DFT results

We ran r²SCAN on a neutral Fe interstitial in AgFeGa<sub>4</sub>Se<sub>8</sub> (space group #5) (28 atoms/cell) and found that its density of states within about 0.4 eV of the Fermi energy is 0.085 states/eV per atom, its spin polarization ratio near the Fermi energy is -71.23 %, its total spin magnetic moment of the cell is 12 Bohr magnetons and its maximum local spin moment is 3.293 Bohr magnetons. We ran GGA-PBE on a neutral missing Li atom in LiI (lithium iodide) (space group #186) (biaxial ε<sub>∥</sub> = -1.2% on (0001), 36 atoms/cell) and found that its mean radial shift ⟨Δr⟩ of the defect's first neighbours (negative if inward) is -0.004 Å and its maximum displacement of a host atom from its unrelaxed position is 0.054 Å. We ran vdW-DF on the Ga<sub>3</sub>AlAs<sub>3</sub>Sb(0 1 0) surface (space group #8) (4.1 Å thick) and found that its ionization potential is 5.10 eV. When MgCd<sub>2</sub>Zn<sub>3</sub>O<sub>6</sub> (space group #5) is calculated with AM05, the average electron effective mass is 0.13 m_0.